the gas-phase reaction SiCl(CH3)3 → SiCl(CH3)2 + CH3 was studied in a collision-limit estimate on ωB97M(2)//PBE0-D3(BJ) with Lindemann falloff (remark: not checked against measurements), where its upper-limit log10 k (k in s⁻¹) at 300 °C with 100 Pa of N2 as bath gas equals -17.0. O trapped at a vacancy in Rh (Fm-3m) (vacancies in equilibrium, under 1 bar of O2, if no compound forms) was studied in r2SCAN (remark: not checked against measurements), where its log₁₀ solubility of O (O/host atomic ratio) at 100 °C equals -21.7, its log₁₀ solubility of O (O/host atomic ratio) at 400 °C equals -13.7 and its log₁₀ solubility of O (O/host atomic ratio) at 800 °C equals -9.9. A Zn atom (neighbours O at 1.94, 1.96 and 1.98 Å; nearest metal Zn at 2.93 Å; 1.8 Å from the defect) with the most spin in its sphere at an O vacancy (charge +1; the missing O was bonded to 1 In and 3 Zn; nearest metals Zn at 1.8 Å, Zn at 2.0 Å, Zn at 2.4 Å, In at 2.6 Å and Zn at 3.1 Å) in amorphous indium zinc oxide with an atomic In:Zn ratio of 1:3 was studied in r2SCAN (remark: not checked against measurements; a learned potential made the glass; it may ionize in a larger cell; the isotropic part lacks core polarization; this form is never the stable one in HSE06), where its isotropic value of the ⁶⁷Zn hyperfine A tensor equals 190 MHz, its principal ⁶⁷Zn HFCC (smallest in magnitude) equals 183 MHz, its principal ⁶⁷Zn HFCC (middle in magnitude) equals 185 MHz and its ⁶⁷Zn hyperfine tensor eigenvalue of greatest magnitude equals 204 MHz. 4L MoS2 (AbA BaB AcA CaC) (registry given bottom first, anions in caps) was studied in rev-vdW-DF2 with spin-orbit coupling (remark: not checked against measurements), where its ΔV (electrostatic potential averaged over atomic sites, layer 2 − layer 1, counted from the bottom) equals 9.0 mV, its ΔV (electrostatic potential averaged over atomic sites, layer 3 − layer 2, counted from the bottom) equals -61.7 mV and its ΔV (electrostatic potential averaged over atomic sites, layer 4 − layer 3, counted from the bottom) equals -10.2 mV. Within rev-vdW-DF2, Ta(C2H5)F4 on the Al-terminated (110) surface of Al3Ta (remark: this method missed its lab check; some starts fell apart, so it may be short-lived) is found to have a ΔE_f [Ta(s), CH4(g), HF(g), H2(g) reference] of -4.86 eV. aqueous [WOF5]⁻ (octahedral, singlet) was studied in ωB97M-V/SMD//B3LYP-D4 with no outer waters, where its lowest W–F bond order (Wiberg) equals 0.47, its largest WBI among the W–F bonds equals 0.68 and its Wiberg index of the tungsten–oxo bond equals 1.79. N on O's site next to interstitial H in rutile SnO2 (P42/mnm) (charge +1, spin 1/2, about Cs symmetry, nucleus: Sn with 5 O at 2.03 to 2.07 Å and 1 N at 2.13 Å, 2.13 Å from the atom with the most spin) was studied in r2SCAN on HSE06 geometries (remark: a lower, rearranged state exists), where its site spin magnetisation (Voronoi-cell integration) equals -0.006 electrons. the aqueous cleavage of the Ge-H bond of Ge(SiH3)(OH)2-H (a cluster model of SiGe) by F⁻ (3 further explicit waters, etchant at 1 mol/L, associative path) was studied in ωB97M-V/SMD//B3LYP-D4 (remark: this method missed its lab check; ωB97M-V's barriers for Ge and SiGe are far above those from measured etch rates), where its ΔE‡_elec(gas) contribution to ΔG‡ (25 °C) equals -8.7 kJ mol⁻¹, its solvation part of ΔG_act (continuum model, T = 25 °C) equals 74.7 kJ mol⁻¹, its ΔZPVE term in ΔG‡ (25 °C) equals 5.5 kJ mol⁻¹, its thermal enthalpy contribution to the Gibbs free energy of activation at 25 °C equals -5.8 kJ mol⁻¹ and its −TΔS contribution to ΔG‡ at 25 °C equals 67.2 kJ mol⁻¹. Within r2SCAN on HSE06 geometries, Al on Ga's site next to interstitial O in InGaZnO4 (P2/m) (Ga and Zn ordered in rows, charge +1, spin 1/2, about Cs symmetry) is found to have a total net spin on aluminum atoms of 0.00 electrons, a total net spin on gallium atoms of 0.00 electrons, a total net spin on indium atoms of 0.01 electrons, a total net spin on oxygen atoms of 0.99 electrons and a total net spin on zinc atoms of 0.00 electrons. The reaction Ru(tmm)(CO)3 → C7H5O3Ru* + H* (by C-H scission; Ru(tmm)(CO)3 = tricarbonyl(trimethylenemethane)ruthenium) at a full inhibitor layer of N,N-dimethylaniline (bound by PhNMe2 → C8H10N* + ½ H2; 1.9 per nm²) on clean Ru(0001) (slab cell with a surface area of 1.57 nm²) was studied in rev-vdW-DF2//r2SCAN+rVV10 (remark: not checked against measurements; the inhibitors move aside, over an unknown barrier), where its apparent activation energy relative to the separated reactants equals 1.28 eV, its activation barrier relative to the adsorbed state equals 1.75 eV, its E_TS(inhibited) − E_TS(uninhibited), each at its best site equals 4.32 eV and its reaction energy from the separated reactants to the adsorbed products equals 0.86 eV. A C-on-In substitution (CIn) in zinc-blende indium arsenide (charge state +1, free-carrier scattering neglected, defect concentration 1 × 10²⁰ cm⁻³) was studied in PBEsol (partly with r2SCAN force constants) + T-matrix and Boltzmann transport (remark: the same calculation in r2SCAN missed its lab check on dopants that give free carriers; the defect's scattering is probably a little low; from a small supercell, whose images affect the defect strongly; the host's gap nearly or wholly closes in this functional), where its κ_L at 200 K equals 18.6 W/m·K, its κ_L at 400 K equals 9.73 W/m·K and its κ_L at 600 K equals 6.43 W/m·K. Within rev-vdW-DF2, H adsorbed on free-standing single-layer GaTe (remark: the same atoms are lower as another defect; not checked against measurements) is found to have a zero-charge defect formation energy, H2 gas reservoir of 1.67 eV. Within HSE06 (relaxed in HSE06), the fluorine-on-oxygen substitutional defect in amorphous indium-gallium-zinc oxide (In:Ga:Zn molar ratio of 2:3:1) (at an O position whose bonds measured 1.84 and 1.87 Å to Ga and 2.07 Å to In before the defect was introduced) (remark: a learned potential made the glass; not checked against measurements; one site in one model; the glass itself moved as HSE06 relaxed it) is found to have a ΔE for filling V_O with ½F2 (q = 0 → +1, E_F = E_CBM, negative if favorable) of -3.51 eV and a ΔE for filling V_O with ½F2 (q = +2 → +1, E_F = E_CBM, negative if favorable) of -5.21 eV. An O atom (bonded to 1 Ga and 2 Zn; 3.68 Å from the defect) at an O vacancy holding one H (charge -1; as H on metal; the missing O was bonded to 4 Zn; nearest metals Zn at 1.1 Å, Zn at 1.6 Å, Zn at 2.2 Å, Zn at 3.2 Å and Zn at 3.3 Å) in amorphous InGaZnO_x (In/Ga/Zn molar ratio 1/1/4) was studied in LAK on r2SCAN geometries (remark: such values missed their lab check; a learned potential made the glass; metals trap two of the electrons, and in HSE06 such forms are almost never as stable as charge +1; includes a lasting rearrangement of the glass), where its C_Q (e²qQ/h) of ¹⁷O equals 4.96 MHz. An O atom (bonded to 2 Si at 1.62 to 1.63 Å with an angle of 132°; 5.6 Å into the amorphous SiO2 from the interface) in a stack of amorphous SiO2 on amorphous InGaZnO4 was studied in HSE06 ΔSCF (remark: atoms' shifts narrowly missed their lab check; one small model of the interface; includes this model's interface dipole), where its O 1s chemical shift from the average binding energy in the bulk-like region of the amorphous InGaZnO4 equals 1.89 eV. Within ωB97M-V//ωB97X-D3(BJ), the gas-phase dissociative electron attachment e⁻ + InMe → In + CH3⁻ (remark: not checked against measurements) is found to have a thermochemical onset at 0 K of 2.17 eV.